HfS2 (P-3m1) with P on 5.56% of the S sites (1.7×10²¹ cm⁻³), bulk layered compound, periodic impurities in the neutral charge state, lattice vectors from r2SCAN+rVV10 before doping, SOC off; LAK on r2SCAN+rVV10 geometries (remark: the same calculation in HSE06 missed its lab check); calculated band gap change of the undoped host at the same hole concentration in a jellium background: 0.052 eV; hole effective mass from the plasma frequency (undoped host in jellium, same p): 0.944 m_0; unscreened plasma energy of the undoped host at the same hole concentration with a jellium background: 1.56 eV
cubic BN (F-43m) containing 1.3×10²¹ cm⁻³ substitutional O on N sites (1.56% site fraction), periodic dopants in charge state q = 0, undoped lattice parameters from r2SCAN, w/o SOC; LAK on r2SCAN geometries (remark: the same calculation in HSE06 missed its lab check); calculated ΔEg (undoped host, same electron density, jellium background): -0.022 eV; optical effective mass for the same electron doping modelled by a uniform neutralising background instead of dopants: 0.425 m_0; intraband plasma frequency of the pure host at equal electron doping with a homogeneous neutralizing background: 2.08 eV
bulk CdTe (F-43m) in which 3.12% of the cadmium sites are occupied by lithium (impurity density 4.5×10²⁰ cm⁻³), neutral dopant repeated periodically, cell clamped at the dopant-free r2SCAN+rVV10 lattice, SO coupling ignored; LAK on r2SCAN geometries (remark: the same calculation in HSE06 missed its lab check); calculated band gap change of the undoped host at the same hole concentration in a jellium background: 0.007 eV; shift of the absorption edge to higher energy in the dopant-free host with the same number of holes in jellium: 0.257 eV; hole effective mass from the plasma frequency (undoped host in jellium, same p): 0.622 m_0; unscreened plasma energy of the undoped host at the same hole concentration with a jellium background: 1.00 eV
InGaZnO4:Sb (R3m, 11.1% substitution on the Zn site, [Sb] = 1.4×10²¹ cm⁻³), Ga and Zn ordered into separate layers, periodic C1h impurity centers in the neutral charge state, lattice vectors from r2SCAN before doping, SOC off; TASK on r2SCAN geometries (remark: the same calculation in HSE06 missed its lab check; another form is close in energy, and other methods may prefer it); calculated ΔEg (undoped host, same electron density, jellium background): -0.034 eV; increase in the optical gap ΔEg,opt (undoped host, equal electron density in jellium): 1.243 eV; optical effective mass for the same electron doping modelled by a uniform neutralising background instead of dopants: 0.473 m_0; intraband plasma frequency of the pure host at equal electron doping with a homogeneous neutralizing background: 1.99 eV
Be-doped 3C-SiC (F-43m) with 3.12% of the Si sites substituted (1.5×10²¹ cm⁻³), periodic dopant array, charge state q = 0, cell fixed to the undoped r2SCAN lattice, local symmetry 3m, no SOC; LAK on r2SCAN geometries (remark: the same calculation in HSE06 missed its lab check; another form is close in energy, and other methods may prefer it); calculated band gap change of the undoped host at the same hole concentration in a jellium background: 0.041 eV; hole effective mass from the plasma frequency (undoped host in jellium, same p): 0.713 m_0; unscreened plasma energy of the undoped host at the same hole concentration with a jellium background: 1.71 eV
2H-MoTe2 (P63/mmc) substitutionally doped with iodine to 2.6×10²⁰ cm⁻³ (1% of the tellurium sites), bulk layered compound, periodic impurities in the neutral charge state, lattice vectors from r2SCAN+rVV10 before doping, SOC off; LAK on r2SCAN+rVV10 geometries (remark: the same calculation in HSE06 missed its lab check); calculated ΔEg (undoped host, same electron density, jellium background): 0.001 eV
magnesium-doped GaAlAs2 (P-4m2) with [Mg_Ga] = 1.4×10²¹ cm⁻³ (12.5% of that sublattice), atomically ordered alloy, neutral dopants on a regular lattice, r2SCAN cell of the dopant-free crystal, SOC off; TASK on r2SCAN geometries (remark: the same calculation in HSE06 missed its lab check); calculated band gap change of the undoped host at the same hole concentration in a jellium background: 0.029 eV; hole effective mass from the plasma frequency (undoped host in jellium, same p): 0.507 m_0; unscreened plasma energy of the undoped host at the same hole concentration with a jellium background: 1.93 eV
Zn2SnO4 (P4122) with 12.5% of the Zn sites occupied by In (3.1×10²¹ cm⁻³), neutral dopant in a periodic supercell, site coordinated by 4 O, undoped r2SCAN lattice parameters, site symmetry 2, without SOC; TASK on r2SCAN geometries (remark: the same calculation in HSE06 missed its lab check; another form is close in energy, and other methods may prefer it); calculated ΔEg (undoped host, same electron density, jellium background): -0.104 eV; increase in the optical gap ΔEg,opt (undoped host, equal electron density in jellium): 1.738 eV; optical effective mass for the same electron doping modelled by a uniform neutralising background instead of dopants: 0.605 m_0; intraband plasma frequency of the pure host at equal electron doping with a homogeneous neutralizing background: 2.65 eV
InAlP2 (P-4m2) with S replacing 3.12% of the P atoms, i.e. 6.8×10²⁰ S atoms per cm³, atomically ordered alloy, neutral dopants on a regular lattice, r2SCAN cell of the dopant-free crystal, SOC off; TASK on r2SCAN geometries (remark: the same calculation in HSE06 missed its lab check; the band edge that is followed isn't the host's outermost in this method); calculated ΔEg (undoped host, same electron density, jellium background): -0.033 eV
MgZnO2(Pmc21):Al_Zn 12.5%, 2.6×10²¹ cm⁻³, atomically ordered alloy, neutral dopants on a regular lattice, r2SCAN cell of the dopant-free crystal, SOC off; TASK on r2SCAN geometries (remark: the same calculation in HSE06 missed its lab check); calculated ΔEg (undoped host, same electron density, jellium background): -0.184 eV; increase in the optical gap ΔEg,opt (undoped host, equal electron density in jellium): 1.350 eV; optical effective mass for the same electron doping modelled by a uniform neutralising background instead of dopants: 0.593 m_0; intraband plasma frequency of the pure host at equal electron doping with a homogeneous neutralizing background: 2.48 eV
ZnO (P63mc) at a doping level of 2.6×10²¹ cm⁻³ (6.25% substitution of Zn by As), supercell with periodic neutral dopants, lattice constants from r2SCAN for the undoped host, m site, no spin-orbit; TASK on r2SCAN geometries (remark: the same calculation in HSE06 missed its lab check); calculated ΔEg (undoped host, same electron density, jellium background): -0.145 eV; increase in the optical gap ΔEg,opt (undoped host, equal electron density in jellium): 1.833 eV; optical effective mass for the same electron doping modelled by a uniform neutralising background instead of dopants: 0.556 m_0; intraband plasma frequency of the pure host at equal electron doping with a homogeneous neutralizing background: 2.56 eV
AlAs (F-43m) with 6.25% of the As atoms replaced by Se (1.4×10²¹ cm⁻³), periodic dopants in charge state q = 0, undoped lattice parameters from r2SCAN, w/o SOC; TASK on r2SCAN geometries (remark: the same calculation in HSE06 missed its lab check); calculated ΔEg (undoped host, same electron density, jellium background): -0.101 eV; optical effective mass for the same electron doping modelled by a uniform neutralising background instead of dopants: 0.408 m_0; intraband plasma frequency of the pure host at equal electron doping with a homogeneous neutralizing background: 2.15 eV
MgZnO2 (Pmc21) with Ce on 3.12% of the Zn sites (6.6×10²⁰ cm⁻³), ordered alloy, periodic array of neutral dopants, at the undoped r2SCAN lattice, no spin-orbit coupling; TASK on r2SCAN geometries (remark: the same calculation in HSE06 missed its lab check); calculated ΔEg (undoped host, same electron density, jellium background): -0.048 eV; increase in the optical gap ΔEg,opt (undoped host, equal electron density in jellium): 0.652 eV; optical effective mass for the same electron doping modelled by a uniform neutralising background instead of dopants: 0.456 m_0; intraband plasma frequency of the pure host at equal electron doping with a homogeneous neutralizing background: 1.41 eV
2H-WSe2:Sb (P63/mmc, 6.25% Se-site substitution, [Sb] = 2.0×10²¹ cm⁻³), bulk layered compound, periodic impurities in the neutral charge state, lattice vectors from r2SCAN+rVV10 before doping, SOC off; HSE06 on r2SCAN+rVV10 geometries (remark: this method missed its lab check); calculated band gap change of the undoped host at the same hole concentration in a jellium background: -0.036 eV